With DFT (PBE), we obtain for ordered Si₀.₇₅Ge₀.₂₅ in P3m1 a density of 3.063 g/cm³, a mean distance to the nearest neighbour of 2.389 Å, a lattice constant a of 3.903 Å, a lattice constant c of 6.446 Å, a mean distance from Si to its 4 nearest neighbours of 2.394 Å and a mean distance from Ge to its 4 nearest neighbours of 2.415 Å.
With DFT (PBE), we obtain for the Fe₃Ni₂(110) surface in C2/m (7.5 Å slab) (remark: doubtful: it includes the strain energy of another functional's geometry) a surface energy of 2.76 J/m².